{"compound": "β-gallia", "system": "C(O)-Ge(Ga) associate, charge 0, spin 1/2, on the Ga site with 4 O at a mean 1.84 Å and the O site with 3 Ga at a mean 1.87 Å, about C1 symmetry, nucleus: Ge with 3 O at 1.79 to 1.81 Å and 1 C at 1.83 Å, part of the defect, 1.83 Å from the atom with the most spin", "method": "hybrid DFT (HSE06)", "C_Q(⁷³Ge) [MHz]": 65.1, "η": 0.32, "spin-up minus spin-down electron count in the atom's Voronoi cell [electrons]": 0.022, "l = 0 projected spin population in the atom's PAW sphere [electrons]": -0.008, "p-orbital spin population in the atom's PAW sphere [electrons]": -0.001, "d contribution to the site's PAW-sphere spin magnetisation [electrons]": 0.014}
{"compound": "alpha-quartz GeO2", "space_group": "P3121", "system": "Al on Ge's site next to F on O's site, charge +1, spin 1/2, about C1 symmetry, nucleus: Ge with 4 O at 1.73 to 1.75 Å, 4.03 Å from the atom with the most spin", "method": "PBEsol on HSE06 geometries", "remark": "HSE06, which gave the structure, may spread the hole too far", "C_Q(⁷³Ge) [MHz]": 9.71, "spin-up minus spin-down electron count in the atom's Voronoi cell [electrons]": -0.001}
{"compound": "baddeleyite (zirconium oxide)", "system": "Ge(Zr)-Hf(Zr) associate, charge -1, spin 1/2, about C1 symmetry, nucleus: Ge with 3 O at 1.84 to 1.87 Å, part of the defect and with the most spin", "method": "DD-PBE0 on HSE06 geometries", "remark": "this charge is never the stable one", "C_Q(⁷³Ge) [MHz]": 30.4, "spin-up minus spin-down electron count in the atom's Voronoi cell [electrons]": 0.480}
{"compound": "wurtzite AlN", "space_group": "P63mc", "system": "Ge on Al's site next to a vacancy of Al, charge 0, spin 1, about C1 symmetry, nucleus: Ge with 4 N at 1.79 to 1.90 Å, part of the defect, 3.75 Å from the atom with the most spin", "method": "DD-PBE0 on HSE06 geometries", "C_Q(⁷³Ge) [MHz]": 35.7, "spin-up minus spin-down electron count in the atom's Voronoi cell [electrons]": 0.000}
{"compound": "wurtzite gallium(III) nitride", "system": "Ge(Ga)-Mn(Ga) associate, charge +1, spin 2, about C1 symmetry, nucleus: Ge with 4 N at 1.85 to 1.89 Å, part of the defect, 3.24 Å from the atom with the most spin", "method": "hybrid DFT (HSE06)", "C_Q(⁷³Ge) [MHz]": 9.89, "η": 0.71, "spin-up minus spin-down electron count in the atom's Voronoi cell [electrons]": 0.009, "l = 0 projected spin population in the atom's PAW sphere [electrons]": 0.002, "p-orbital spin population in the atom's PAW sphere [electrons]": 0.003, "d contribution to the site's PAW-sphere spin magnetisation [electrons]": 0.002}
{"compound": "cubic diamond (carbon)", "system": "Ge(C)-O(C) associate, charge -1, spin 1/2, about C1 symmetry, nucleus: Ge with 1 O at 1.71 Å and 4 C at 1.81 to 2.24 Å, part of the defect, 2.57 Å from the atom with the most spin", "method": "hybrid DFT (HSE06)", "C_Q(⁷³Ge) [MHz]": -38.8, "η": 0.83, "spin-up minus spin-down electron count in the atom's Voronoi cell [electrons]": 0.004, "l = 0 projected spin population in the atom's PAW sphere [electrons]": -0.002, "p-orbital spin population in the atom's PAW sphere [electrons]": -0.004, "d contribution to the site's PAW-sphere spin magnetisation [electrons]": 0.003}